Simulation summary

PBEsol run on ZnSiN2 (R-3m), on the lattice of ZnGeN2 finished: nearest-neighbor distance averaged over all atoms = 2.055 Å, ⟨dNN⟩ (Si site, 6-fold coordination) = 1.984 Å
PBE run on monoclinic Mn3RuO8 (Pm, monoclinic), +1.6% uniaxial strain along [100], other dimensions held (remark: not the ground state; doubtful) finished: nearest-neighbor distance averaged over all atoms = 1.914 Å, minimum first-shell distance around Ru = 1.950 Å, distance from ruthenium to the furthest atom in its first coordination sphere = 2.019 Å
r2SCAN run on rhombohedral MoTiCSi (R3m, rhombohedral), +1.2% shear strain between [11-20] and [1-100] finished: nearest-neighbor distance averaged over all atoms = 2.240 Å, minimum first-shell distance around Ti = 2.096 Å, distance from titanium to the furthest atom in its first coordination sphere = 2.101 Å
PBEsol run on monoclinic AlSc2YN4 (Cm, monoclinic), +2% biaxial strain in the (001) plane, other dimensions held finished: nearest-neighbor distance averaged over all atoms = 2.186 Å, minimum first-shell distance around Sc = 2.170 Å, distance from scandium to the furthest atom in its first coordination sphere = 2.431 Å
PBE run on tetragonal HfCrCN (P4/mmm, tetragonal), on the lattice of TiHfCN finished: nearest-neighbor distance averaged over all atoms = 2.219 Å, ⟨dNN⟩ (Cr site, 6-fold coordination) = 2.228 Å
PBE run on monoclinic ordered GaP0.125As0.875 (Cm, monoclinic), +3.6% shear strain between [001] and [010] finished: nearest-neighbor distance averaged over all atoms = 2.451 Å, minimum first-shell distance around As = 2.463 Å, distance from arsenic to the furthest atom in its first coordination sphere = 2.506 Å
PBEsol run on trigonal PbCdAu3 (P3m1, trigonal), -1.5% uniaxial strain along [11-20], other dimensions held finished: nearest-neighbor distance averaged over all atoms = 2.799 Å, minimum first-shell distance around Pb = 2.837 Å, distance from lead to the furthest atom in its first coordination sphere = 3.460 Å
r2SCAN run on rhombohedral SnCdMgGeO6 (R3, rhombohedral), +3% biaxial strain in the (0001) plane, other dimensions held finished: nearest-neighbor distance averaged over all atoms = 2.012 Å, minimum first-shell distance around O = 1.928 Å, distance from oxygen to the furthest atom in its first coordination sphere = 2.129 Å
PBE run on Sn2S2SeTe, 2D form (remark: doubtful: the cells may differ in a second way, such as a distortion that only some of them made, so their differences needn't come from the stated change) finished: nearest-neighbor distance averaged over all atoms = 2.695 Å, z_max − z_min of the atomic positions = 3.353 Å, lattice parameter a = 3.811 Å, b-axis length = 6.707 Å, ⟨dNN⟩ (Sn site, 6-fold coordination) = 2.736 Å
PBEsol run on cubic Co (Fm-3m, cubic) finished: nearest-neighbor distance averaged over all atoms = 2.449 Å, lattice parameter a = 3.463 Å, ⟨dNN⟩ (Co site, 12-fold coordination) = 2.449 Å; vs experimental value: a = 3.544 Å (β, face-centered cubic, powder, 291 K, annealed at 793-823 K and quenched, X-ray diffraction)
r2SCAN run on rhombohedral In2O3, +4.5% shear strain between [1-100] and [0001] finished: nearest-neighbor distance averaged over all atoms = 2.119 Å, minimum first-shell distance around In = 2.113 Å, distance from indium to the furthest atom in its first coordination sphere = 2.302 Å
PBE run on GeSe2 (I-42d), +4.5% uniaxial strain along [001], other dimensions held finished: nearest-neighbor distance averaged over all atoms = 2.413 Å, minimum first-shell distance around Se = 2.413 Å, distance from selenium to the furthest atom in its first coordination sphere = 2.413 Å
rev-vdW-DF2 run on trigonal Zr2W2Se7Te (P3m1, trigonal), on the lattice of W2Mo2Se7Te finished: nearest-neighbor distance averaged over all atoms = 2.608 Å, ⟨dNN⟩ (Zr site, 6-fold coordination) = 2.642 Å
PBE run on VMoSe4, 2D form finished: nearest-neighbor distance averaged over all atoms = 2.509 Å, z_max − z_min of the atomic positions = 3.296 Å, lattice parameter a = 3.311 Å, b-axis length = 5.778 Å, ⟨dNN⟩ (Se site, 3-fold coordination) = 2.520 Å
PBE run on hexagonal ordered Ge0.5Si0.5C (P6_3mc, hexagonal), on the lattice of SnSiC2 finished: nearest-neighbor distance averaged over all atoms = 2.017 Å, ⟨dNN⟩ (Ge site, 4-fold coordination) = 2.089 Å
r2SCAN run on monoclinic InYN2 (P2_1/m, monoclinic), +3% biaxial strain in the (010) plane, other dimensions held finished: nearest-neighbor distance averaged over all atoms = 2.392 Å, minimum first-shell distance around N = 2.361 Å, distance from nitrogen to the furthest atom in its first coordination sphere = 2.585 Å
PBEsol run on Fe3Ni2 (C2/m), +2.4% biaxial strain in the (100) plane (remark: doubtful: the cells may differ in a second way, such as a distortion that only some of them made, so their differences needn't come from the stated change) finished: nearest-neighbor distance averaged over all atoms = 2.366 Å, minimum first-shell distance around Ni = 2.317 Å, distance from nickel to the furthest atom in its first coordination sphere = 3.136 Å, lattice strain perpendicular to the (100) planes = -2.657 %
PBE run on orthorhombic AlGaInP3 (Imm2, orthorhombic), +3% biaxial strain in the (001) plane, other dimensions held finished: nearest-neighbor distance averaged over all atoms = 2.471 Å, minimum first-shell distance around Al = 2.441 Å, distance from aluminum to the furthest atom in its first coordination sphere = 2.449 Å
PBE run on cubic ScP (Fm-3m, cubic), on the lattice of ScAs finished: nearest-neighbor distance averaged over all atoms = 2.741 Å, ⟨dNN⟩ (P site, 6-fold coordination) = 2.741 Å
PBE run on monoclinic Ni2Co2GeSi3 (Pm, monoclinic), -1.5% biaxial strain in the (001) plane, other dimensions held finished: nearest-neighbor distance averaged over all atoms = 2.278 Å, minimum first-shell distance around Ge = 2.332 Å, distance from germanium to the furthest atom in its first coordination sphere = 2.600 Å
PBE run on TiO2 (Fm-3m), on the lattice of HfO2 finished: nearest-neighbor distance averaged over all atoms = 2.200 Å, ⟨dNN⟩ (Ti site, 8-fold coordination) = 2.200 Å
PBEsol run on cubic SnSrO3 (Pm-3m, cubic), on the lattice of SrRuO3 finished: nearest-neighbor distance averaged over all atoms = 2.116 Å, ⟨dNN⟩ (Sn site, 6-fold coordination) = 1.954 Å
PBEsol run on rhombohedral Cu3Pt (R-3m, rhombohedral), on the lattice of CoCu3 finished: nearest-neighbor distance averaged over all atoms = 2.444 Å, ⟨dNN⟩ (Pt site, 12-fold coordination) = 2.547 Å
PBEsol run on tetragonal WO3 (P4/nmm, tetragonal), +2.25% uniaxial strain along [001], other dimensions held finished: nearest-neighbor distance averaged over all atoms = 1.834 Å, minimum first-shell distance around O = 1.764 Å, distance from oxygen to the furthest atom in its first coordination sphere = 1.905 Å